With r2SCAN meta-GGA, we obtain for a nearest-neighbor P_Si–B_Si pair in beta-silicon nitride in P6₃/m (q = +1, point group C1) (remark: the defect has a further local mode, which wasn't calculated) a mean bond length d_P–N from the defect P to its 4 nearest N atoms (84-atom host supercell, 1×1×1 k-mesh) of 1.664 Å, a mean bond length d_B–N from the defect B to its 2 nearest N atoms (84-atom host supercell, 1×1×1 k-mesh) of 1.565 Å and a net integrated spin magnetization of 1 Bohr magnetons.

With r2SCAN meta-GGA, we obtain for a Cuᵢ center in sinoite (disilicon dinitride oxide) (ground-state configuration along the migration path) (remark: not checked against measurements) a relaxation volume in charge state 0 of 5.6 Å^3.

Calculations on a surface O atom (bonded to 2 H and Zn; donating an H bond to O; 0.6 Å above the adsorbate-free surface's top heavy atom) beside intact adsorbed CO on hydroxylated wurtzite ZnO(0001), with 5.6 bridging OH per nm² (coverage 0.92 per nm²) with r²SCAN ΔSCF on r²SCAN+rVV10 geometries (remark: the slab has an unscreened polarization field; a bond of the surface opens) yield a core-hole screening contribution to the O 1s BE shift relative to the substrate signal of 1.92 eV.

Calculations on a shorted capacitor of tetragonal (P4mm) KNbO3 (001) between VN(001) electrodes (16 cation planes thick, ending in NbO2 below and KO above, rock-salt VN strained to fit the film, started as one domain) with r²SCAN+rVV10 (remark: not checked against measurements) yield a lower principal misfit strain in the electrode fitted to the film (+ tensile, − compressive) of -3.1 % and a maximum principal strain of the electrode matched to the film (tensile positive) of -3.1 %.

Calculations on the aqueous cleavage of the Ti-N bond of Ti(OH)3-NHTi(OH)3 (a cluster model of the oxidised surface of a nitride of Ti) by water (helped by NH3) (3 extra explicit H2O, [etchant] = 1 M, hydrolysis pathway) with r²SCAN-D4/SMD//B3LYP-D4 (remark: this method missed its lab check; includes the metal's uptake of water; the metal may hold too few waters; forms with a further bridge, which can be much lower, were left out) yield a ΔGTS relative to the free reactants for Ti–N bond scission at 25 °C of -33.1 kJ mol⁻¹.

Calculations on the band of the Hf-N stretch of NH bonded to C and Hf (one mode per cell) at the reacting site after the step O-HfCl3* + MeNH2 → O-HfCl2(NHMe)* + HCl (earlier: HfCl4 binds at O-H and loses Cl as HCl) on α-cristobalite SiO2(101) with 4.9 single silanols per nm² (1.6 nm² cell) with rev-vdW-DF2 (remark: the product may have lower forms) yield a mean length of the bonds involved in the stretch of 2.062 Å.

Calculations on a nearest-neighbor Y_Al–Cl_O pair in alpha-alumina in R-3c (net charge +1 e) with r2SCAN meta-GGA yield a net Bader charge of one oxygen atom located 4.0 Å from the centre of the defect of -1.67 e, a net Bader charge of one oxygen atom located 4.9 Å from the centre of the defect of -1.67 e and a net Bader charge of one oxygen atom located 5.4 Å from the centre of the defect of -1.68 e.

Calculations on an O atom (bonded to 1 In, 2 Ga and 1 Zn at 1.89 to 2.32 Å) in amorphous InGaZnO_x (In/Ga/Zn molar ratio 2/1/3) (melt-quench model no. 3, without defects) with HSE06 on r²SCAN geometries (remark: such values missed their lab check; a learned potential made the glass) yield a ¹⁷O quadrupole coupling constant (C_Q) of -1.94 MHz.